First-principles data

Hf₂Ni₂AlSb (space group I4̄2d), neutral vacancy on the nickel sublattice (VNi), Ni-rich conditions by r²SCAN -> defect formation enthalpy ΔHf 2.4 eV
orthorhombic lanthanum gallate (space group Pnma), neutral vacancy on the oxygen sublattice (VO), O-rich conditions by HSE -> defect formation enthalpy ΔHf 5.5 eV
Li3BiZn2O6 (space group C2/m), neutral O vacancy, O-rich by r2SCAN+rVV10 -> defect formation enthalpy ΔHf 2.2 eV
LaIrO₃ (space group Pnma), neutral vacancy on the oxygen sublattice (VO), O-rich conditions by r²SCAN -> defect formation enthalpy ΔHf 3.7 eV
Hf₃Zn₅ (space group R3̄m), neutral vacancy on the hafnium sublattice (VHf), Hf-rich conditions by r²SCAN -> defect formation enthalpy ΔHf 1.3 eV
Li₁₂Mg₃Hf₂Zr₇N₁₈ (space group C2/m), neutral vacancy on the nitrogen sublattice (VN), N-rich conditions by r²SCAN -> defect formation enthalpy ΔHf 4.2 eV
Sr₂ThSi₄O₁₂ (space group P4/nbm), neutral vacancy on the strontium sublattice (VSr), Sr-rich conditions by r²SCAN -> defect formation enthalpy ΔHf 10.6 eV
LuTi₂Ni₄Pd₅ (space group P4/mmm), neutral vacancy on the titanium sublattice (VTi), Ti-rich conditions by r²SCAN -> defect formation enthalpy ΔHf 4.2 eV
CdInAsTe (space group Pmn2₁), neutral vacancy on the cadmium sublattice (VCd), Cd-rich conditions by r²SCAN -> defect formation enthalpy ΔHf 2.5 eV
K₂BiSbTe₄ (space group R3̄m), neutral vacancy on the antimony sublattice (VSb), Sb-rich conditions by r²SCAN -> defect formation enthalpy ΔHf 2.1 eV
MgNb₂O₄ (space group Pbcn), neutral vacancy on the niobium sublattice (VNb), Nb-rich conditions by GGA-PBEsol -> defect formation enthalpy ΔHf 3.1 eV
CsCdP (space group Cmcm), neutral vacancy on the cadmium sublattice (VCd), Cd-rich conditions by r²SCAN -> defect formation enthalpy ΔHf 1.2 eV
Mg₃Sc₄N₆ (space group R3̄m), neutral vacancy on the nitrogen sublattice (VN), N-rich conditions by r²SCAN -> defect formation enthalpy ΔHf 3.4 eV
Li₄HfZrO₆ (space group C2), neutral vacancy on the oxygen sublattice (VO), O-rich conditions by HSE -> defect formation enthalpy ΔHf 6.8 eV
SrNd₂Co₂Si₃O₁₂ (space group I4₁/acd), neutral vacancy on the oxygen sublattice (VO), O-rich conditions by r2SCAN+U -> defect formation enthalpy ΔHf 6.3 eV
Ag₇Nb₈O₂₄ (space group R3), neutral vacancy on the oxygen sublattice (VO), O-rich conditions by r²SCAN -> defect formation enthalpy ΔHf 0.8 eV
La₂CoHfO₆ (space group P2₁/c), neutral vacancy on the oxygen sublattice (VO), O-rich conditions by r2SCAN+U -> defect formation enthalpy ΔHf 6.6 eV
LiIn₂GaSb₂Te₂ (space group P4̄m2), neutral vacancy on the lithium sublattice (VLi), Li-rich conditions by r2SCAN+rVV10 -> defect formation enthalpy ΔHf 2.4 eV
gallium tantalate (GaTaO₄) (space group I4₁md), neutral vacancy on the oxygen sublattice (VO), O-rich conditions by r²SCAN -> defect formation enthalpy ΔHf 5.4 eV
I-copper tungsten sulfide, neutral vacancy on the sulfur sublattice (VS), S-rich conditions by r2SCAN+rVV10 -> defect formation enthalpy ΔHf 3.4 eV
Hg3W8Se16 (space group P-3m1), neutral Se vacancy, Se-rich by r2SCAN+rVV10 -> defect formation enthalpy ΔHf 3.0 eV
Ti9Mo6N14 (space group P63/mcm), neutral N vacancy, N-rich by r²SCAN -> defect formation enthalpy ΔHf 1.5 eV
Mn₈Sb₁₅AsO₃₃ (space group Pm), neutral vacancy on the oxygen sublattice (VO), O-rich conditions by r2SCAN+U -> defect formation enthalpy ΔHf 0.4 eV
MAX-phase chromium germanium carbide, neutral vacancy on the germanium sublattice (VGe), Ge-rich conditions by GGA-PBEsol -> defect formation enthalpy ΔHf 1.1 eV
Pr₂MgPdO₆ (space group P2₁/c), neutral vacancy on the oxygen sublattice (VO), O-rich conditions by r²SCAN -> defect formation enthalpy ΔHf 3.1 eV
SrSnTe2 (space group Pm), neutral Sr vacancy, Sr-rich by r²SCAN -> defect formation enthalpy ΔHf 4.8 eV
CoMnMoN3 (space group Cm), neutral N vacancy, N-rich by r²SCAN -> defect formation enthalpy ΔHf 0.4 eV
Ti₁₁GeSi₄ (space group I422), neutral vacancy on the titanium sublattice (VTi), Ti-rich conditions by r²SCAN -> defect formation enthalpy ΔHf 0.1 eV
CaInN (space group P4/nmm), neutral N vacancy, N-rich by r2SCAN+rVV10 -> defect formation enthalpy ΔHf 0.6 eV
Gd₂Pd₂O₇ (space group P2₁), neutral vacancy on the oxygen sublattice (VO), O-rich conditions by r²SCAN -> defect formation enthalpy ΔHf 0.9 eV
Bi2ZnTe2S2 (space group R-3m), neutral Zn vacancy, Zn-rich by r2SCAN+rVV10 -> defect formation enthalpy ΔHf 2.9 eV
Ga2Ir3Se4 (space group P21/c), neutral Ga vacancy, Ga-rich by r²SCAN -> defect formation enthalpy ΔHf 3.3 eV